Compound	Space group	Case	Theory	Remark	Result
LaMgPtGe2	I-4m2	-	SOGGA11	-	electronic density of states near the Fermi level (within about 0.2 eV) 0.273 states/eV per atom
cubic Ti3Sn	Pm-3m	under biaxial strain of +1.6% in the (001) plane	DFT (PBEsol)	-	electronic density of states near the Fermi level (within about 0.2 eV) 1.432 states/eV per atom; ⟨vF⟩ 2.006 10⁵ m/s; E_strain 0.797 meV atom⁻¹; ⟨σ∥⟩ (tension positive) 0.338 GPa
orthorhombic Ag3P	Pmmn	-	r2SCAN meta-GGA	-	electronic density of states near the Fermi level (within about 0.2 eV) 0.162 states/eV per atom
tetragonal Ti2Pd3Ag	P4mm	lattice fixed to that of Hf2Pd3Ag	LAK	-	electronic density of states near the Fermi level (within about 0.2 eV) 0.469 states/eV per atom
orthorhombic LaPtNi	Imma	-	BLYP	-	electronic density of states near the Fermi level (within about 0.2 eV) 0.525 states/eV per atom
EuSi2	P6/mmm	-	PBEsol+U	not the ground state	electronic density of states near the Fermi level (within about 0.2 eV) 0.455 states/eV per atom; ⟨vF⟩ 5.162 10⁵ m/s; electron spin polarization in an energy window around EF -11.41 %; highest spin magnetic moment among all atomic sites 6.899 μ_B
YCuAu2	I4/mmm	on the lattice of YPtAu2	DFT-LDA	-	electronic density of states near the Fermi level (within about 0.2 eV) 0.539 states/eV per atom; ⟨vF⟩ 4.734 10⁵ m/s
tetragonal VIr	-	+1% biaxial strain in (100), no Poisson relaxation	HSE06 hybrid DFT	-	electronic density of states near the Fermi level (within about 0.2 eV) 0.776 states/eV per atom; ⟨vF⟩ 5.814 10⁵ m/s; E_strain 6.066 meV atom⁻¹; ⟨σ∥⟩ (tension positive) 6.974 GPa
orthorhombic WPd2	Immm	-	optPBE-vdW	-	electronic density of states near the Fermi level (within about 0.2 eV) 0.611 states/eV per atom; ⟨vF⟩ 4.772 10⁵ m/s; Drude plasma energy ħω_p averaged over directions 5.274 eV; ρ0λ averaged over transport directions 9.947 10⁻¹⁶ Ω m²
orthorhombic Lu2Ni2Ga	Immm	-	LDA+U+SOC	-	electronic density of states near the Fermi level (within about 0.2 eV) 0.634 states/eV per atom
rhombohedral Ta2TiNb3	R-3m	-	r2SCAN meta-GGA	-	electronic density of states near the Fermi level (within about 0.2 eV) 1.049 states/eV per atom
Ba2Zn3S5	Cmmm	-	optB88-vdW	-	electronic density of states near the Fermi level (within about 0.2 eV) 0.166 states/eV per atom
Nb4CN3	Amm2	-	r2SCAN meta-GGA	-	electronic density of states near the Fermi level (within about 0.2 eV) 0.394 states/eV per atom
Ti6O	P-31m	-	HSE06 hybrid DFT	-	electronic density of states near the Fermi level (within about 0.2 eV) 0.451 states/eV per atom
hexagonal Pd2Ge	P-62m	[0001]–[11-20] shear strain: +1.8%	DFT (PBEsol)	-	electronic density of states near the Fermi level (within about 0.2 eV) 0.242 states/eV per atom; E_strain 1.331 meV atom⁻¹; τ 1.601 GPa
hexagonal SrLi2Al3	P6/mmm	-	HSE06 hybrid DFT	-	electronic density of states near the Fermi level (within about 0.2 eV) 0.330 states/eV per atom
YC2	C2/m	-	HSE06 hybrid DFT	-	electronic density of states near the Fermi level (within about 0.2 eV) 0.071 states/eV per atom
InAuSb2	P-4m2	-	HLE17	-	electronic density of states near the Fermi level (within about 0.2 eV) 0.568 states/eV per atom
monoclinic Ti2Nb2N3	C2/m	-	rSCAN	-	electronic density of states near the Fermi level (within about 0.2 eV) 0.464 states/eV per atom
orthorhombic Ti3NiPd2Ge3	Amm2	-	DFT-LDA	-	electronic density of states near the Fermi level (within about 0.2 eV) 0.550 states/eV per atom
tetragonal RuAgO4	I-4	-	PBEsol+SOC	-	electronic density of states near the Fermi level (within about 0.2 eV) 0.818 states/eV per atom; highest spin magnetic moment among all atomic sites 0.283 μ_B; maximum magnitude of the site-projected orbital moment 0.014 μ_B
tetragonal HfPt2Zn	P4/mmm	-	DFT (PBEsol)	-	electronic density of states near the Fermi level (within about 0.2 eV) 0.560 states/eV per atom; shear modulus (VRH average) 59.92 GPa; Young's modulus (Voigt–Reuss–Hill average) 163.5 GPa; second-order elastic constant C11 245.8 GPa; second-order elastic constant C12 173.8 GPa; second-order elastic constant C13 168.4 GPa
orthorhombic ordered PbGe0.5Si3.5	Imm2	lattice fixed to that of Sn2GeSi7	r2SCAN meta-GGA	-	electronic density of states near the Fermi level (within about 0.2 eV) 0.043 states/eV per atom
tetragonal BaCdGaGe2	I-4m2	-	AM05	-	electronic density of states near the Fermi level (within about 0.2 eV) 0.358 states/eV per atom
cubic AgAu4Sn	F-43m	-	DFT (PBEsol)	-	electronic density of states near the Fermi level (within about 0.2 eV) 0.564 states/eV per atom
AlB2-type MgB2	P6/mmm	+3% [11-20] uniaxial strain, lateral dimensions fixed	mBEEF	-	electronic density of states near the Fermi level (within about 0.2 eV) 0.217 states/eV per atom; ⟨vF⟩ 8.605 10⁵ m/s; E_strain 11.10 meV atom⁻¹; stress along the uniaxial loading direction (positive for tension) 12.84 GPa
HfNi2As2	P-3m1	-	DFT (PBEsol)	-	electronic density of states near the Fermi level (within about 0.2 eV) 0.567 states/eV per atom; second-order elastic constant C11 246.3 GPa; second-order elastic constant C12 131.4 GPa; second-order elastic constant C13 104.0 GPa; second-order elastic constant C33 229.4 GPa; second-order elastic constant C44 -10.80 GPa
NiS2	P-3m1	-	r2SCAN+D3(BJ)	-	electronic density of states near the Fermi level (within about 0.2 eV) 0.394 states/eV per atom; ⟨vF⟩ 3.978 10⁵ m/s
PdAl2	Fm-3m	+6.75% shear strain between [110] and [001]	r2SCAN meta-GGA	-	electronic density of states near the Fermi level (within about 0.2 eV) 0.367 states/eV per atom; ⟨vF⟩ 10.83 10⁵ m/s; E_strain 9.557 meV atom⁻¹; τ 2.811 GPa
tetragonal Co2PtPdSi2	P4mm	uniaxial [110] strain of +1.5%	SCAN	-	electronic density of states near the Fermi level (within about 0.2 eV) 0.661 states/eV per atom
orthorhombic PtPd	Pmmn	-	r2SCAN meta-GGA	-	electronic density of states near the Fermi level (within about 0.2 eV) 1.865 states/eV per atom; ⟨vF⟩ 2.736 10⁵ m/s; Drude plasma energy ħω_p averaged over directions 6.730 eV; ρ0λ averaged over transport directions 5.044 10⁻¹⁶ Ω m²
La2CoGe	R3m	on the lattice of La2CoSi	r2SCAN+rVV10	-	electronic density of states near the Fermi level (within about 0.2 eV) 0.969 states/eV per atom; ⟨vF⟩ 2.541 10⁵ m/s